Compound & System & Theory & Remark & log10 of the ZPE-corrected reverse rate constant in s⁻¹ at 125 °C & log10 of the ZPE-corrected reverse rate constant in s⁻¹ at 400 °C \\
\hline
SiO$_2$/Si(110) & Si dangling bond (backed by three Si, a centre of the Pb family) near the interface, 0.9 Å into the Si from interface 1, total charge 0, reaction: Si• + NH3 → Si-NH2 + H & HISS + transition-state theory with a kT/h prefactor & one path at one site in one model; the bonds that change differ from those named; the released atom ends up bonded, not free; the products have a lower arrangement; not checked against measurements & 8.5 & 10.6 \\
threefold-coordinated C atom on a top-layer Si site (three C neighbors, one dangling bond) near the polar 4H-SiC/SiO$_2$ interface in model 4 & 0.9 Å into the 4H-SiC from interface 1, the Si face, (0001), of 4H-SiC against SiO2, total charge 0, reaction: C-Cl + H2O → C-OH + HCl & r²SCAN+rVV10 + transition-state theory with a kT/h prefactor & one path at one site in one model; an end point may not be fully relaxed; not checked against measurements & -14.4 & -3.0 \\
an O vacancy near the interface of SiO2 on Si0.75Ge0.25(001) strained to Si & 5.7 Å into the amorphous SiO2 from interface 1, total charge 0, reaction: Si-Si + NH3 → Si-NH2 + H-Si & HSE06 + transition-state theory with a kT/h prefactor & one path at one site in one model; an end point may not be fully relaxed; may include a change elsewhere in the stack; not checked against measurements & -16.0 & -3.9 \\
a Si dangling bond (backed by three O) near the interface of SiO2 on Si0.5Ge0.5(001) strained to Si & 3.6 Å into the amorphous SiO2 from interface 2, total charge 0, reaction: Si-Cl + H2O → Si-OH + HCl & r²SCAN + transition-state theory with a kT/h prefactor & one path at one site in one model; not checked against measurements & -5.3 & 2.4 \\